DFT results

Calculations on In2Zn2NiPdTi2 (P-4m2) with r²SCAN (remark: without LO-TO splitting) yield an ω_max(Γ) of 254 cm-1.
With r2SCAN+D4, we obtain for RbClF2 (R-3m) an atomic volume of 25.5 A^3/atom.
Calculations on La2CoNiO6 (R-3) (+2.4% shear strain between [11-20] and [1-100]) with r²SCAN (remark: without LO-TO splitting) yield an ω_max(Γ) of 584 cm-1.
With HSE06, we obtain for CuGeSbTe (R3m) (remark: without LO-TO splitting) an ω_max(Γ) of 253 cm-1.
With PBEsol, we obtain for IrCuAl4 (I422) an atomic volume of 15.0 A^3/atom.
Calculations on HfTi2In (Pmmm) with PET-MAD-S 1.6 (machine-learned potential) yield a ΔE_f of -0.12 eV per atom.
With PBEsol, we obtain for AgAuLaGe2 (I-4m2) a lowest Γ-point phonon frequency excluding acoustic modes (imaginary reported as negative) of 45.67 cm-1, a ρ_ab (phonon-limited, 300 K) of 20.14 μΩ-cm, a phonon-induced electrical resistivity in the c direction at 300 K of 17.48 μΩ-cm, a total EPC strength λ of 0.341 and an average distance an electron travels between collisions at 300 K of 10.44 nm.
With r²SCAN, we obtain for YRu2Ge2 (I4/mmm) an electrical resistivity at 300 K of 20.3 μΩ-cm.
With WC, we obtain for Ru3Mo (Pm-3m) a density of states within about 0.4 eV of the Fermi energy of 0.943 states/eV per atom.
Calculations on HgK2Te2 (I4/mmm) with PBEsol yield an atomic volume of 44.8 A^3/atom.
Calculations on ZnBe3SeTe3 (Pm) (+2% biaxial strain in the (100) plane, other dimensions held) with PBEsol yield an E(ε) − E(0) of 8.011 meV atom⁻¹ and an average in-plane stress (σ_xx + σ_yy)/2 (tensile > 0) of 2.773 GPa.
With MS2, we obtain for Pb2ZrSrO7 (C2) a m_e* of 0.36 m0.
With GW (G0W0@r2SCAN), we obtain for PbCaK2O4 (P2/m) a calculated lowest direct band-gap energy E_dir of 2.803 eV.
Calculations on PtIrCa2N2 (Pmmm) with PBEsol yield an incompressibility of 123 GPa.
Calculations on ZrGe2 (Cmcm) with LAK yield a density of states within about 0.2 eV of the Fermi energy of 0.270 states/eV per atom.
With r²SCAN, we obtain for HfZrMoRh (P4mm) (at 6 GPa) a unit-cell parameter a of 3.255 Å, a lattice constant c of 6.522 Å, a theoretical density of 11.26 g/cm3, a mean distance to the closest neighbouring atom of 2.814 Å, a d_min(Zr–first shell) of 2.820 Å and a maximum distance from Zr to its first-shell neighbors of 2.836 Å.
With HSE06, we obtain for CuAuPt2 (P4mm) a calculated energy band gap of 0.00 eV.
With LAK, we obtain for SnHf2SiO8 (C2/m) (remark: doubtful: it includes the strain energy of another functional's geometry) a ΔE_f of -3.09 eV per atom.
Calculations on Cs3Rb3H3BrCl2 (Cm) with LDA (remark: doubtful: it includes the strain energy of another functional's geometry) yield a ΔE_f of -1.15 eV per atom.
Calculations on Ag3ScAs2O8 (C2/m) (+1% uniaxial strain along [010]) with MACE-MPA-0 (machine-learned potential) yield an atomic volume of 14.2 A^3/atom.
Calculations on Fe2Ga3 (P-3m1) with HSE06 yield an atomic volume of 15.4 A^3/atom.
With HSE06+BSE, we obtain for RbAsCl3F (P1) (-4.5% biaxial strain in the (001) plane) a binding energy of the lowest zero-momentum exciton of 1.582 eV, a spectral position of the lowest-energy bright exciton of 3.293 eV and a n at 589 nm including e–h interaction of 1.946.
Calculations on BiHfMg (P4/nmm) with PBEsol yield a calculated energy band gap of 0.00 eV.
Calculations on Na2GeN2 (I4/mmm) with r²SCAN yield a theoretical density of 2.992 g/cm3, a mean distance to the closest neighbouring atom of 1.976 Å, a unit-cell parameter a of 3.616 Å, a lattice constant c of 12.44 Å and a mean bond length between the Ge site and its 2 nearest neighbours of 1.690 Å.